Q: What does MACE-MPA-0+D3(BJ) (machine-learned potential) give for ZnGa2S4 (I-42m)?
A: The relative total energy (I-4 phase taken as zero) is 11.62 meV per atom.

Task: estimate the GGA-PBE result for ordered Sn0.25Si0.75O2 (#65) (Cmm2 ordering).
Answer: energy difference ΔE with respect to the Cmmm ordered configuration 0.000 meV per atom

Task: estimate the GGA-PBEsol result for ordered Ge0.25Si0.75 (#160) ((0001)-plane biaxial strain: -1.2%).
Answer: lattice parameter a 3.841 angstrom, unit cell dimension c 19.14 angstrom, density 3.195 g/cm3, average nearest-neighbor distance 2.356 angstrom, shortest bond length from Si to its first coordination sphere 2.350 angstrom and maximum first-shell Si–neighbour separation r_max 2.406 angstrom

Q: What does r²SCAN give for W2Mo2Ge3Si5 (#38)?
A: The calculated bandgap energy is 0.00 eV.

Q: What does GGA-PBE give for SrRuO3 (#63)?
A: The electronic density of states near the Fermi level (within about 0.2 eV) is 0.559 states/eV per atom.

Task: estimate the GGA-PBE result for Ge3Si7 (R3m) (at 6 GPa).
Answer: lattice parameter a 3.847 angstrom, unit cell dimension c 47.07 angstrom, density 3.423 g/cm3, average nearest-neighbor distance 2.341 angstrom, shortest bond length from Si to its first coordination sphere 2.320 angstrom and maximum first-shell Si–neighbour separation r_max 2.374 angstrom

Task: estimate the r²SCAN result for B2 CaCd (Pm-3m).
Answer: electronic density of states near the Fermi level (within about 0.2 eV) 0.600 states/eV per atom and ⟨vF⟩ 7.868 10⁵ m/s

Q: What does GGA-PBEsol give for In3GaPSb3 (#25)?
A: The density is 5.493 g/cm3, the average nearest-neighbor distance is 2.671 angstrom, the lattice parameter a is 4.419 angstrom, the cell parameter along the b axis is 4.420 angstrom, the unit cell dimension c is 12.54 angstrom and the mean distance d_avg of the 4 nearest atoms from the P site is 2.605 angstrom.

Q: What does GGA-PBEsol give for Pb2Sc2Te5 (#8)?
A: The density is 6.686 g/cm3, the average nearest-neighbor distance is 2.929 angstrom, the lattice parameter a is 13.33 angstrom, the cell parameter along the b axis is 6.145 angstrom, the unit cell dimension c is 9.516 angstrom and the lattice angle β of the conventional cell is 133.3 °.

Task: estimate the GGA-PBEsol result for ordered Ni2Ge0.75Si0.25 (#44).
Answer: mean atomic volume 11.2 Å^3/atom

Task: estimate the GW (G₀W₀@PBEsol) result for PbSiC2 (#156) (with the lattice vectors of SnSiC2).
Answer: calculated bandgap energy 1.59 eV

Task: estimate the GGA-PBEsol result for Ga2AlP2As (P3m1) (remark: doubtful: it includes the strain energy of another functional's geometry).
Answer: formation energy from the elements -0.41 eV atom⁻¹

Q: What does DFT-LDA give for Ca3BN3 (#123) (+1.5% [100] uniaxial strain) (remark: doubtful)?
A: The directionally averaged hole effective mass (harmonic mean) is 0.604 m₀.

Task: estimate the GGA-PBE result for RuCoB (#69).
Answer: mean atomic volume 10.1 Å^3/atom

Q: What does MS2 give for ordered In0.25Al0.75P (#160) (with the lattice vectors of InAl3As4)?
A: The calculated bandgap energy is 1.75 eV.

Q: What does r²SCAN give for Ag3Cu3Sn2 (#6) (-1% [001] uniaxial strain)?
A: The mean atomic volume is 16.5 Å^3/atom.

Task: estimate the GGA-PBEsol result for beta-Nb2N (P-31m) (-2.4% biaxial strain in the (0001) plane).
Answer: electronic density of states near the Fermi level (within about 0.2 eV) 0.373 states/eV per atom, ΔE vs. the undeformed cell 24.13 meV per atom and average in-plane normal stress (+ tensile, − compressive) -12.21 GPa

Q: What does GGA-PBE give for Ag4AlVO6 (#22) (+3% [010] uniaxial strain)?
A: The maximum first-shell V–neighbour separation r_max is 2.025 angstrom and the average transverse strain is -0.742 %.

Q: What does GGA-PBEsol give for TaSi2C3 (#156)?
A: The formation energy from the elements is 0.00 eV atom⁻¹.

Q: What does GGA-PBEsol give for TaNbO5 (#11) (-3.6% [010] uniaxial strain)?
A: The mean atomic volume is 13.6 Å^3/atom.

Q: What does GGA-PBE give for BAlSb2 (#160) ((0001)-plane biaxial strain: -1%)?
A: The calculated bandgap energy is 0.00 eV.

Task: estimate the PET-OMat-S (machine-learned potential) result for Nb3WO8 (Immm).
Answer: Hill shear modulus 89.26 GPa, E_Hill 235.8 GPa, Poisson's ratio (Hill) 0.321, aggregate compressional wave velocity VP 7.155 km/s, transverse acoustic velocity vT in polycrystalline form 3.674 km/s and Debye temperature (elastic) 529.9 K

Q: What does HSE06@PBE give for WMoS3Se (#156)?
A: The calculated bandgap energy is 1.05 eV.

Experiment gives Li3Sb (Fm-3m) a band gap of 1.25 eV (β).
Q: What does HSE give for Li3Sb (Fm-3m)?
A: The calculated bandgap energy is 1.28 eV.

Experiment gives ZnO (wurtzite, P63mc) a band gap of 3.37 eV (bulk).
Task: estimate the r²SCANh result for rock-salt ZnO (#225).
Answer: calculated bandgap energy 2.44 eV

Task: estimate the PBE+D3 result for ordered In0.5Al0.5P (#115) (remark: doubtful: it includes the strain energy of another functional's geometry).
Answer: formation energy from the elements -0.43 eV atom⁻¹

Q: What does optB88-vdW give for Nb3W4 (#8) ([010]–[001] shear strain: +4.5%) (remark: doubtful: the differences between the cells may be largely numerical noise or rounding)?
A: The electronic density of states near the Fermi level (within about 0.2 eV) is 0.540 states/eV per atom.

Q: What does optB88-vdW give for YScIn2N4 (#8) ([001]–[010] shear strain: +1.5%) (remark: doubtful)?
A: The directionally averaged hole effective mass (harmonic mean) is 0.585 m₀.

Task: estimate the GGA-PBE result for gamma-MoC (#187) (+1% [0001] uniaxial strain).
Answer: average transverse strain -0.185 %

Task: estimate the DFT-LDA result for InVSe4 (Pmn21) (+1.6% biaxial strain in the (001) plane) (remark: doubtful: the average over energy may be far from the value at the Fermi level itself, and can even change the other way).
Answer: electronic density of states near the Fermi level (within about 0.4 eV) 0.598 states/eV per atom

Q: What does GGA-PBE give for Ta3NbC4 (Pmm2)?
A: The electronic density of states near the Fermi level (within about 0.2 eV) is 0.845 states/eV per atom.

Q: What does SevenNet-l3i5 (machine-learned potential) give for kesterite-type Cu2NiSnS4 ((001) biaxial strain, ε∥ = -2.25%, ε⊥ = 0)?
A: The ΔE vs. the undeformed cell is 9.637 meV per atom and the average in-plane normal stress (+ tensile, − compressive) is -3.719 GPa.